Calculated properties

## Si₃C (R3m, No. 160), uniaxial [1-100] strain of -4.5%, laterally clamped
DFT (PBE) results
mean nearest-neighbour distance: 2.000 Å
smallest first-neighbour distance of silicon: 1.898 Å
longest Si bond length in the first coordination shell: 2.323 Å

## ReIrLi₂O₆ (R3, No. 146), (0001) biaxial strain, ε_∥ = +2%, ε_⊥ = 0
SevenNet-0 (machine-learned potential) results
E_strain: 6.895 meV/atom
mean in-plane stress (negative in compression): 5.164 GPa

## Ga₄As₂NSb (Pm, No. 6)
PET-OMat-S (machine-learned potential) results
bulk modulus B_0: 63 GPa

## TiNb₃O₈ (Cmmm, No. 65), uniaxial [010] strain of -4.5%, laterally clamped
DFT-LDA results
DOS near E_F (about ±0.4 eV): 0.549 states/eV per atom

## Ge₅Si₃ (P3m1, No. 156), uniaxially strained by -0.8% along [11-20]
Tersoff (force field) results
remark: without LO-TO splitting
ω_max(Γ): 503 cm-1

## LaGe₂TaO₈ (I-4m2, No. 119)
B3LYP results
computed minimum vertical band gap: 4.999 eV

## Ti₃HfO₈ (P2, No. 3)
r2SCANh results
computed bandgap energy: 3.98 eV

## Al3B5N4P4 (Cm), -1.5% uniaxial strain along [100]
PBE+D3(BJ) results
V/N: 11.6 Å³/atom

## Fe4Co3Pd (P4/mmm)
PET-OMat-S (machine-learned potential) results
lowest ω_opt(Γ) (< 0 if imaginary): 122.6 cm-1

## Ni₃Mg₄ (C2/m, No. 12), -1.5% (001) biaxial strain
DFT (PBEsol) results
DOS near E_F (about ±0.2 eV): 0.609 states/eV per atom
E_strain: 1.677 meV/atom
mean in-plane stress (negative in compression): -1.076 GPa

## matlockite (PbFCl) (P4/nmm, No. 129)
DFT (PBE) results
orientationally averaged effective hole mass (harmonic average): 1.575 m_0

## ZnNi₃La₃ (Cmcm, No. 63)
DFT (PBE) results
largest local magnetic moment (spin contribution): 0.000 μ_B

## Ge₃Sn (Cmmm, No. 65)
r2SCAN meta-GGA results
DOS near E_F (about ±0.2 eV): 0.411 states/eV per atom

## GaBP₂ (P3m1, No. 156), (0001) biaxial strain, ε_∥ = +2%, ε_⊥ = 0
DFT-LDA results
remark: without LO-TO splitting
ω_max(Γ): 708 cm-1

## Al₂NbTi₃C₂ (P-6m2, No. 187)
DFT-LDA results
crystal density: 4.852 g/cm³
mean nearest-neighbour distance: 2.276 Å
cell length a: 3.022 Å
c: 27.22 Å

## SnSi4Ge5 (I-4m2), -1.5% biaxial strain in the (001) plane
DFT (PBE) results
orientationally averaged effective hole mass (harmonic average): 0.102 m_0
E_strain: 4.484 meV/atom
mean in-plane stress (negative in compression): -2.019 GPa